Calculated properties

a-In–Ga–Zn–O with cation ratio In:Ga:Zn = 2:3:1, O atom (bonded to 2 In and 2 Ga; 3.56 Å from the defect) at interstitial H (charge -1; as H on metal; nearest metals Ga at 1.7 Å, In at 1.9 Å, Ga at 2.8 Å, Ga at 3.0 Å and Ga at 3.0 Å) by HSE06 on r2SCAN geometries (remark: such values missed their lab check; a learned potential made the glass; usually not the lowest form at this charge) => quadrupole coupling C_Q of ¹⁷O 3.34 MHz